* gaseous AlMe2(NEt2): PBE0-D3(BJ) molecular dipole 0.31 D, E(HOMO) -6.12 eV, calculated E<sub>gap</sub> (HOMO-LUMO) 5.76 eV, zero-point vibrational energy 551.7 kJ/mol, entropy at 298 K and standard pressure 464 J/(mol K), strongest infrared absorption peak, harmonic wavenumber 3121 cm⁻¹
* the reaction CH2C(CH2)NH2* → CH2C(CH2)NH* + H* on Si-terminated NiSi2(111): RPBE//rev-vdW-DF2 forward barrier E<sub>a</sub>,fwd, referenced to the adsorbed reactant 0.78 eV
* Al occupying a Ni site at the coincidence-site-lattice Σ7 (321)[-111] symmetric tilt boundary in CsCl-type NiAl, one antisite atom per 0.92 nm²: DFT-r2SCAN (remark: not checked against measurements) embrittling potency per antisite atom in the Rice-Wang model, in the sign convention negative = embrittler and positive = cohesion enhancer, antisite atom not moved from its as-cleaved site -0.41 eV, change in the work of separation per area (antisite atom left where the cleavage finds it) -0.07 J/m², free-surface segregation energy from a substitutional site in bulk NiAl (negative if bound) (antisite atom left where the cleavage finds it) -1.30 eV
* gaseous MgCp(CF3): PBE0-D3(BJ) molecular dipole 3.93 D, E(HOMO) -7.44 eV, calculated E<sub>gap</sub> (HOMO-LUMO) 6.73 eV, zero-point vibrational energy 253.9 kJ/mol, entropy at 298 K and standard pressure 416 J/(mol K), strongest infrared absorption peak, harmonic wavenumber 1021 cm⁻¹
* gas-phase dissociative electron attachment e⁻ + n-Si4H10 → Si2H5⁻ + Si2H5, parent molecule: tetrasilane: ωB97M-V//ωB97X-D3(BJ) (remark: not checked against measurements) thermochemical threshold E<sub>th</sub>(0 K) 1.29 eV
* β-Ga<sub>2</sub>O<sub>3</sub> (space group C2/m) doped with 3.2×10²¹ cm⁻³ Br (5.56% substitution on the O sublattice), periodic array of neutral dopants, site beside 3 Ga (1 of them tetrahedral), at the undoped r2SCAN lattice, no spin-orbit coupling: HSE06 on r2SCAN geometries (remark: not checked against measurements; forms that distort the whole host were lower) ratio of free-electron concentration to dopant concentration 1
* the reaction Mo(N(CH3)2)* → Mo* + N(CH3)2* on Mo(110) precovered with 10.7 O per nm², 1.12 nm² cell: RPBE//rev-vdW-DF2 (remark: the layer has a lower arrangement that the search missed; the barrier may be too high, as the path starts above the reactants' lowest state; the layer rearranges into a higher form than its reference, and a lower one may exist) E<sub>a</sub> of the reverse step, with the products adsorbed apart as the reference 1.40 eV, difference in gas-referenced transition-state energy between the covered and clean surfaces (covered − clean) 1.76 eV
* InGaZnO<sub>4</sub> in the amorphous state, O atom (bonded to 1 In and 2 Ga; 3.00 Å from the defect) at an O vacancy holding one H (charge +1; as H on metal; the missing O was bonded to 2 Ga and 1 Zn; nearest metals Ga at 1.9 Å, Zn at 2.4 Å, Ga at 2.9 Å, Ga at 3.0 Å and In at 3.5 Å): LAK on r2SCAN geometries (remark: such values missed their lab check; a learned potential made the glass) ¹⁷O QCC (C_Q) 3.38 MHz
* Σ55 (9-52)[11-2] symmetric tilt grain boundary in fcc Cu: DFT-r2SCAN (remark: may depend on the cell's size) largest interstitial void radius, measured to the nearest nucleus 1.95 Å
* amorphous indium gallium zinc oxide with an atomic ratio of In:Ga:Zn = 3:1:1, O atom (bonded to 3 In; 2.94 Å from the defect) at an O vacancy (charge +2; the missing O was bonded to 3 In; nearest metals In at 2.2 Å, In at 2.2 Å, In at 2.7 Å, In at 3.4 Å and In at 3.6 Å): HSE06 on r2SCAN geometries (remark: such values missed their lab check; a learned potential made the glass; includes a lasting rearrangement of the glass) ¹⁷O QCC (C_Q) 3.85 MHz
* CuAu-I AlGaAs<sub>2</sub>, Cr interstitial (Cr<sub>i</sub>), an ordered alloy: DD-RSH-CAM (remark: a lower state may be missing; a further charge may be stable; this method missed its lab check) most positive stable charge 1 e, lowest thermodynamically stable charge state 0.00 e
* Ir(acac) adsorbed on Ir(211), acac: acetylacetonate: r2SCAN+rVV10//rev-vdW-DF2 (remark: the same calculation in rev-vdW-DF2 missed its lab check) E<sub>f</sub> (vs. Ir(s), CH<sub>4</sub>(g), H<sub>2</sub>O(g), H<sub>2</sub>(g)) 4.14 eV